First-principles data

At the r2SCAN+SOC level, tetragonal Al2SbAs (No. 123) (uniaxial strain ε = -1.2% along [110]) shows a DOS within ~0.2 eV of E_F of 0.483 states/eV per atom, a strain energy per atom of 1.239 meV/atom and a σ (uniaxial, tension positive) of -1.503 GPa. According to PBEsol, Mg2BeCd3Te6 (P3m1) (remark: without LO-TO splitting) has an ω_max(Γ) of 458 cm⁻¹. At the PBEsol level, cubic PtMgLiSb (No. 216) shows a lattice parameter a of 6.459 Å, a density of 8.579 g/cm^3 and a mean distance to the closest neighbouring atom of 2.797 Å. In the lab, PtMgLiSb (F-43m) shows a = 6.308 Å (filled zincblende type). At the PET-MAD-S 1.6 (machine-learned potential) level, Au3Cu (Pm-3m) (-1% biaxial strain in the (110) plane) shows a strain energy per atom of 1.490 meV/atom and a mean in-plane stress σ_∥ (positive = tensile) of -1.327 GPa. At the SOGGA level, tetragonal InNi2IrB (No. 123) shows a volume of 12.4 Å^3/atom. According to optB88-vdW, Sn3S2Se4 (P3m1) has a lowest ω_opt(Γ) (< 0 if imaginary) of 20.83 cm⁻¹. According to SG4, orthorhombic SnBaF4 (No. 38) has an enthalpy of formation of -2.99 eV atom⁻¹. At the PBEsol level, rhombohedral Ga3InAsSb3 (No. 160) (ε_biax = -3% in the (0001) plane) shows a volume of 27.3 Å^3/atom. At the PET-OMAD-S (machine-learned potential) level, CdZn3Se3Te (Cm) shows an isotropic shear modulus μ (Hill approximation) of 22.22 GPa, a Young's modulus (Voigt–Reuss–Hill average) of 58.61 GPa, a max. Γ phonon freq. (computed cell) of 202.7 cm⁻¹, a ν_VRH of 0.319, a polycrystalline longitudinal sound velocity of 3.881 km/s and a v_t (polycrystal) of 2.000 km/s. At the MACE-MPA-0 (machine-learned potential) level, trigonal TaSi4C5 (No. 156) shows a bulk elastic modulus of 198 GPa. At the r2SCAN level, orthorhombic Rh2Mo (No. 71) shows a density of 11.72 g/cm^3, a mean distance to the closest neighbouring atom of 2.713 Å, a lattice parameter a of 2.713 Å, a lattice parameter b of 3.828 Å, a cell parameter along the c axis of 8.231 Å and a ⟨d⟩ from the Mo site to its 12 NNs of 2.720 Å. At the PBEsol level, Mg2LaScMn4Al2 (C222) shows an enthalpy of formation of 0.20 eV atom⁻¹.